Calculated properties

r²SCAN run on Ca-La-Ir compound Ca2La2Ir [P4/mmm], 193Ir Mössbauer spectroscopy finished: isomer shift against Ir metal (Ir) = 3.71 mm/s
r²SCAN run on lanthanum nickel iridium antimonide La2Ni4IrSb3 [P-4m2], 193Ir Mössbauer spectroscopy finished: isomer shift against Ir metal (Ir) = 0.44 mm/s
r²SCAN run on Ni-Rh-Ir-Pt compound NiRhIrPt [P4mm], 193Ir Mössbauer spectroscopy finished: isomer shift against Ir metal (Ir) = 0.60 mm/s
r²SCAN run on Zr-Ir compound Zr5Ir2 [C2/c], 193Ir Mössbauer spectroscopy finished: isomer shift against Ir metal (Ir) = 2.89 mm/s
r²SCAN run on Ca-Hf-Ta-Ir compound CaHfTaIr2 [I-4m2], 193Ir Mössbauer spectroscopy finished: isomer shift against Ir metal (Ir) = 2.79 mm/s
r²SCAN run on iron iridium silicide Fe2IrSi [P4mm], 193Ir Mössbauer spectroscopy finished: isomer shift against Ir metal (Ir) = -0.28 mm/s
r²SCAN run on palladium iridium oxide Pd2IrO6 [Pnnm], 193Ir Mössbauer spectroscopy finished: isomer shift against Ir metal (Ir) = -0.30 mm/s
r²SCAN run on thallium iridium fluoride Tl2IrF6 [I4/mmm], 193Ir Mössbauer spectroscopy finished: isomer shift against Ir metal (Ir) = -1.56 mm/s
r2SCAN+rVV10 run on potassium tin iridium chloride K3SnIrCl8 [Pmn21], 193Ir Mössbauer spectroscopy finished: isomer shift against Ir metal (Ir) = -1.70 mm/s
r²SCAN run on La-Ni-Ir compound LaNiIr2 [R-3m], 193Ir Mössbauer spectroscopy finished: isomer shift against Ir metal (Ir) = 1.30 mm/s
r²SCAN run on Mg-Ir-Sn compound Mg8IrSn2 [Immm], 193Ir Mössbauer spectroscopy finished: isomer shift against Ir metal (Ir) = 0.40 mm/s
r²SCAN run on Sc-Ir-Zn compound Sc4IrZn3 [P4/mmm], 193Ir Mössbauer spectroscopy finished: isomer shift against Ir metal (Ir) = 1.81 mm/s
r²SCAN run on lithium iridium oxide Li8IrO6 [R-3], 193Ir Mössbauer spectroscopy finished: isomer shift against Ir metal (Ir) = -1.10 mm/s
r²SCAN run on Zr-Co-Ir-Sn compound ZrCoIrSn [F-43m], 193Ir Mössbauer spectroscopy finished: isomer shift against Ir metal (Ir) = 0.22 mm/s, quadrupole splitting (Ir) = 0.00 mm/s
r²SCAN run on Sr-Ir-In compound SrIr2In5 [Immm], 193Ir Mössbauer spectroscopy finished: isomer shift against Ir metal (Ir) = -0.13 mm/s
r²SCAN run on Mg-Ir-Ga compound MgIrGa4 [Pmma], 193Ir Mössbauer spectroscopy finished: isomer shift against Ir metal (Ir) = 0.23 mm/s